DFT results

Calculations on the CH<sub>3</sub>C(C)C(CH<sub>2</sub>)CH<sub>3</sub>* ⟶ CH<sub>3</sub>C(C)C(CH)CH<sub>3</sub>* + H* dissociation on the mixed Ru/Si-terminated (110) facet of RuSi (CsCl type) with harmonic transition-state theory on r2SCAN+rVV10//rev-vdW-DF2 (remark: the same calculation in rev-vdW-DF2 missed its lab check on barriers) yield a base-10 logarithm of the forward reaction rate constant in s⁻¹ at 200 °C of 7.0, a base-10 logarithm of the forward reaction rate constant in s⁻¹ at 300 °C of 8.1, a base-10 logarithm of the forward reaction rate constant in s⁻¹ at 400 °C of 8.9 and a log10 k<sub>b</sub> (s⁻¹ per site, unit coverages) at 300 °C of 8.3.
Calculations on CaF<sub>2</sub> (space group Fm-3m) (fluorite structure, uniaxial tension along [100], all other stress components relaxed) with RPBE yield a true stress at 1% elongation of 1.28 GPa, a true stress at 2.5% elongation of 3.14 GPa, a true stress at 5% elongation of 6.11 GPa, a true stress at 7.5% elongation of 8.94 GPa and a true stress at 10% elongation of 11.6 GPa.
Calculations on neutral Sc–O bond hydrolysis in Sc(OH)F(H<sub>2</sub>O)–OSc(OH)<sub>2</sub>(H<sub>2</sub>O) (Sc<sub>2</sub>O<sub>3</sub> cluster model) in water (pure-water hydrolysis, 3 explicit water molecules added) with r2SCAN-D4/SMD//B3LYP-D4 (remark: this method missed its lab check; the metal has fewer neighbors than in many solids, so may react far more easily than its film; the metal may hold too few waters; ωB97M-V's barriers on metals are below measured ones; forms with a further bridge, which can be much lower, were left out) yield a ΔG‡(25 °C, largest rise from reactants or any earlier minimum) of 38.8 kJ mol⁻¹ and a per-bond log10 TST rate (rate in s⁻¹) in water alone at T = 25 °C of 6.0.
With harmonic transition-state theory on RPBE//rev-vdW-DF2, we obtain for MoO<sub>2</sub>F<sub>2</sub>* → MoO<sub>2</sub>F* + F* on Mo(110) precovered with 23.2 B/nm² (surface cell area 1.12 nm²) (remark: may be too fast, as any rise to the separated fragments isn't counted; the reactant is unbound in this method, so this means little) a base-10 logarithm of the forward reaction rate constant in s⁻¹ at 200 °C of 7.3, a base-10 logarithm of the forward reaction rate constant in s⁻¹ at 300 °C of 8.1 and a base-10 logarithm of the forward reaction rate constant in s⁻¹ at 400 °C of 8.7.
With B2GP-PLYP-D3(BJ)//ωB97X-D3(BJ), we obtain for WCl<sub>5</sub>(C<sub>2</sub>H<sub>4</sub>)(g) dissociating to WCl<sub>5</sub>(g) and C<sub>2</sub>H<sub>4</sub>(g) (remark: not checked against measurements) a 0 K bond dissociation energy of 0.40 eV.
With optB88-vdW//rev-vdW-DF2, we obtain for adsorbed atomic Si on Al-terminated Al<sub>3</sub>Ta(110) (remark: the same calculation in rev-vdW-DF2 missed its lab check) a formation energy with SiH<sub>4</sub>(g) and H<sub>2</sub>(g) as reference states of 0.50 eV.
Calculations on the reaction of aqueous Cu(CH<sub>2</sub>N<sub>5</sub>)(H<sub>2</sub>O) with CH<sub>2</sub>N<sub>5</sub>⁻ to form Cu(CH<sub>2</sub>N<sub>5</sub>)<sub>2</sub>⁻ and H<sub>2</sub>O (ligand, in any protonation state: 5-aminotetrazolate) with ωB97M-V/SMD//B3LYP-D4 with no outer waters (remark: this method missed its lab check; the method's mean absolute error on like measurements is 8.1 log units) yield a log K for binding at 25 °C of 7.6 and a Δ<sub>r</sub>G° at 25 °C of -43.4 kJ mol⁻¹.
With RPBE//rev-vdW-DF2, we obtain for HN(CH<sub>3</sub>)<sub>2</sub>(ads) → N(CH<sub>3</sub>)<sub>2</sub>(ads) + H(ads) on the Ru(0001) surface an activation energy (E<sub>a</sub>) relative to the adsorbed reactant state of 1.21 eV and an E<sub>TS</sub> − E(gas-phase reactant) of 0.77 eV.